Calculated properties

Calculations on Co at the Fe position (site 1 of 4) in Fe$_{7}$PtNi$_{6}$ (space group P4/mmm, tetragonal) (14.3% Co) with optPBE-vdW yield a density of states within about 0.4 eV of the Fermi level of 0.875 states/eV per atom, a spin polarisation near the Fermi level of -42.60 %, a net spin moment of the cell of 21.18 μB and a largest spin moment on one atom of 2.579 μB.
Calculations on Al substituting for Si in LiInSi2O6 (space group C2/c) (1 in 8) with DFT-HSE06 (remark: doubtful: it includes the strain energy of another functional's geometry) yield a substitution energy of 3.03 eV.
Calculations on a (001) slab of Mn$_{3}$P (about 9 Å thick, with Cr for the outermost Mn) with DFT-PBEsol (remark: doubtful) yield a density of states within about 0.2 eV of the Fermi level of 0.895 states/eV per atom, a spin polarisation near the Fermi level of 3.74 % and a largest spin moment on one atom of 2.365 μB.
With DFT-PBEsol, we obtain for an ordered Cd$_{0.5}$Hg$_{0.5}$S(110) slab (space group I-42d, tetragonal) (8.3 Å film) an ionization potential of 5.77 eV.
With DFT-HSE06, we obtain for Lu at the Er position in ErNiC$_{2}$ (space group Amm2, orthorhombic) (25% Lu) (remark: doubtful: the cells may differ in a second way, such as a distortion that only some of them made, so their differences needn't come from the stated change) a density of states within about 0.4 eV of the Fermi level of 0.135 states/eV per atom and a spin polarisation near the Fermi level of 2.35 %.
Calculations on a VSnS$_{4}$(001) slab (space group P2$_{1}$/c, monoclinic) (6.2 Å film) with DFT-HSE06 yield a largest spin moment on one atom of 1.144 μB.
Calculations on Pd$_{5}$Pt$_{7}$Al$_{4}$ (space group Amm2, orthorhombic) with TM yield a reflectance at 589 nm of 60.46 %, a refractive index at 589 nm of 3.560, a refractive index at 193 nm of 1.691 and an extinction coefficient at 193 nm of 1.647.
With GAM, we obtain for rhombohedral LaNiO$_{3}$ a density of states within about 0.4 eV of the Fermi level of 0.473 states/eV per atom.